10H-ZnS, -1.5% biaxial strain in the (11-20) plane / DFT (PBEsol) / strain energy per atom: 3.728 meV per atom / direction-averaged in-plane stress σ$_{ip}$ (positive for tension): -2.071 GPa
ordered Sn$_{0.5}$Ge$_{0.5}$O$_{2}$ in #47 / DFT-LDA / volume: 10.4 Å3/atom
Li$_{2}$AcBSeS$_{3}$ in #8 / DFT (PBEsol) / directional harmonic mean hole mass ⟨1/m$_{h}$*⟩⁻¹: 0.687 mₑ / Hill shear modulus: 32.76 GPa / Young's modulus E in the Hill approximation: 83.87 GPa / highest Γ-point phonon frequency of the simulation cell: 635.6 cm-1 / mixing energy relative to Li$_{2}$AcBS$_{4}$ and Li$_{2}$AcBSe$_{4}$ in the I$\bar{4}$2m structure: 2.858 meV per atom / ν (Hill average): 0.280
Zr$_{3}$Ru$_{6}$SnGe$_{2}$ in #71 / DFT (PBEsol) / B$_{0}$: 222 GPa
Ca$_{2}$AuAg in #123 / DFT (PBEsol) / DOS within ~0.2 eV of E$_{F}$: 0.684 states/eV per atom / ⟨v$_{F}$⟩: 6.274 10⁵ m/s / Hill shear modulus: 21.28 GPa / Young's modulus E in the Hill approximation: 55.92 GPa / elastic stiffness constant C$_{11}$: 81.14 GPa / elastic stiffness constant C$_{12}$: 29.18 GPa
MgZn$_{5}$S$_{3}$Se$_{3}$ in #156, -1.2% biaxial strain in the (0001) plane / r2SCAN meta-GGA / strain energy per atom: 2.687 meV per atom / direction-averaged in-plane stress σ$_{ip}$ (positive for tension): -1.683 GPa
ordered Ga$_{0.75}$Al$_{0.25}$P$_{0.25}$As$_{0.75}$ in #156 / HSE06 hybrid DFT / volume: 22.3 Å3/atom
MoIr$_{3}$ in #194, +1.5% biaxial strain in the (0001) plane, other dimensions held / r2SCAN-L / DOS within ~0.2 eV of E$_{F}$: 0.680 states/eV per atom / strain energy per atom: 14.43 meV per atom / direction-averaged in-plane stress σ$_{ip}$ (positive for tension): 10.69 GPa